Computed values

formula, case, functional, remark, E_ads for reactive adsorption from the gas phase (negative if exothermic) [eV]
SiHCl3 on the bare (110) surface of rutile TiO2, "coverage 0.87 per nm², reacted: split into SiHCl2 (on O and Ti) and Cl (on Ti), 1 Si-Cl bond opened", r2SCAN+rVV10, not checked against measurements; depends on the slab's thickness; other products may be lower, -2.07
"HCOOH adsorbed on hydroxylated m-HfO2(001), 7.6 bridging OH nm⁻²", "coverage 0.95 per nm², reacted: split into CHO2 (on Hf) and H (on O), 1 O-H bond opened", rev-vdW-DF2//r2SCAN+rVV10, not checked against measurements; other products may be lower, -1.42
BF3 adsorbed on bare AlN(10-10), "coverage 1.08 per nm², reacted: split into BF2 (on Al and N) and F (on Al), 1 B-F bond opened", r2SCAN+rVV10, not checked against measurements; other products may be lower, -3.59
"acetylacetone (enol) adsorbed on hydroxylated monoclinic ZrO2(001), with 7.5 bridging OH per nm²", "coverage 0.93 per nm², reacted: split into C5H7O2 (on Zr) and H (on O), 1 O-H bond opened", ωB97M-V//r2SCAN+rVV10, not checked against measurements; other products may be lower, -1.40
"ZnEt2 adsorbed on bare tetragonal SrTiO3(001), TiO2-ended", "coverage 0.83 per nm², reacted: split into ZnC2H5 (on O) and C2H5 (on Ti), 1 Zn-C bond opened", RPBE-D3//r2SCAN+rVV10, not checked against measurements; the real surface's reconstruction is left out; other products may be lower, -1.22
hydroxylated bixbyite In2O3(111) (3.4 bridging OH per nm²) with adsorbed B2H6, "coverage 0.56 per nm², reacted: split into 2 × BH2 (on O) and H2 (unbound), 4 B-H bonds opened and 1 H-H bond formed", RPBE-D3//r2SCAN+rVV10, "not checked against measurements; electrons probably enter the slab's conduction band, so it's sensitive to the cell and method; other products may be lower", -1.16
"CF2/Si(111):OH, with each top-layer Si bonded to a single OH", "coverage 0.87 per nm², reacted: its C on 2 Si, inserted into a surface bond, and in the surface 1 Si-Si bond opened", r2SCAN+rVV10, not checked against measurements; an idealized termination; other products may be lower, -1.69
"GeH4 on unpassivated, bare Cu(100)", "coverage 0.99 per nm², reacted: split into GeH3 (on Cu) and H (on Cu), 1 Ge-H bond opened", RPBE, the same calculation in r2SCAN+rVV10 missed its lab check, -0.35
hydroxylated bixbyite Y2O3(111) (3.1 bridging OH per nm²) with adsorbed MoCl5, "coverage 0.52 per nm², reacted: split into MoOCl4 (with O from the surface, on Y) and Cl (on Y), 1 Mo-Cl bond opened", RPBE-D3//r2SCAN+rVV10, not checked against measurements; other products may be lower, -4.20
SiMe3(NMe2) adsorbed on α-quartz SiO2(10-10) with 7.6 vicinal silanols per nm², "coverage 0.76 per nm², reacted: SiC5H16N (with H from the surface, unbound)", ωB97M-V//r2SCAN+rVV10, the same calculation in r2SCAN+rVV10 missed its lab check; other products may be lower, -0.96